Calculated properties

compound & space group & functional & remark & net magnetic moment μ [Bohr magnetons per atom] \\
\hline
Rh2ZrS5 (rhodium zirconium sulfide) & P3, No. 143 & r²SCAN+rVV10 & - & 0.00 \\
Fe24AsS23 & P4mm, No. 99 & r²SCAN & - & 0.00 \\
Ti2CrGe & F-43m & r²SCAN & - & 0.00 \\
Hf-Co-Bi compound HfCo2Bi & P63/mmc, No. 194 & r²SCAN+rVV10 & - & 0.64 \\
RbRaAs & P63/mmc & r²SCAN & - & 0.00 \\
SnNb2O5 (tin niobium oxide) & P-1, No. 2 & r²SCAN+rVV10 & - & 0.00 \\
V3Cr5Ag2 & P4/nmm & r²SCAN & the magnetic order is undecided & 0.06 \\
Mo6AgC (molybdenum silver carbide) & R-3m, No. 166 & r²SCAN & - & 0.00 \\
YSc4N5 (yttrium scandium nitride) & I4/m, No. 87 & r²SCAN & - & 0.00 \\
Cu4TaO4 (copper tantalum oxide) & P1, No. 1 & r²SCAN & - & 0.00 \\
Mg3TiO5 (magnesium titanium oxide) & R-3m, No. 166 & r²SCAN & - & 0.00 \\
GeReSeS2 & P21/c, No. 14 & vdW-DF-cx & - & 0.00 \\
CaIn2TiO6 (calcium indium titanium oxide) & P21, No. 4 & r²SCAN & - & 0.00 \\
WNiB & Pnma & r²SCAN & - & 0.00 \\
Ru2InSb5 (ruthenium indium antimonide) & C2/m, No. 12 & r²SCAN+rVV10 & - & 0.00 \\
RuCrNdSrO6 & P21, No. 4 & r²SCAN & 4f moments left out & 0.00 \\
Mn3Ni & I4/mmm & r²SCAN & - & 1.02 \\
PtAlNbO6 & Pbcn & r²SCAN & - & 0.00 \\
Mn2Au3Si (manganese gold silicide) & P21/m, No. 11 & r²SCAN & - & 0.00 \\
Cu2ZnSnO4 (copper zinc tin oxide) & C2/m, No. 12 & r²SCAN+rVV10 & - & 0.00 \\
Li4CaF6 (lithium calcium fluoride) & P4/mmm, No. 123 & r²SCAN & - & 0.00 \\
LiCa2BiO & P4/mmm & r²SCAN+rVV10 & - & 0.00 \\
Nb-Au-Sn compound NbAuSn2 & Pmma, No. 51 & r²SCAN & - & 0.00 \\
MnSi2P4 & Cm, No. 8 & GGA-PBEsol & - & 0.13 \\
Mn5Fe3C4 (manganese iron carbide) & Amm2, No. 38 & r²SCAN & - & 0.00 \\
Ca3SnO4 (calcium tin oxide) & R3m, No. 160 & r²SCAN & - & 0.00 \\
CrGa4Ge (chromium gallium germanide) & Cm, No. 8 & r²SCAN & - & 0.00 \\
Co2GaAs & P-6m2 & r²SCAN & - & 0.00 \\
NbV2O6 (niobium vanadium oxide) & P1, No. 1 & r²SCAN+U & - & 0.00 \\
YFeGeH & P4/nmm & GGA-PBEsol & - & 0.00 \\
SrAu2O4 & I41/a & r²SCAN+rVV10 & - & 0.00 \\
Ti-Mo-Ga compound TiMo4Ga2 & Pmmm, No. 47 & r²SCAN & - & 0.00 \\